LAK on r2SCAN geometries run on a-InGaZnO4 cooled at a rate of 3 × 10¹² K/s, O atom (bonded to 2 In and 1 Ga; to 2 In, 1 Ga and 1 Zn without the defect; 3.16 Å from the defect) at an O vacancy holding one H (charge +1; as H on metal; the missing O was bonded to 1 In, 1 Ga and 2 Zn; nearest metals Zn at 1.7 Å, Zn at 1.8 Å, Ga at 2.1 Å, In at 3.0 Å and Zn at 3.2 Å) (remark: such values missed their lab check; a learned potential made the glass; includes a lasting rearrangement of the glass) finished: quadrupole coupling C_Q of ¹⁷O = 4.22 MHz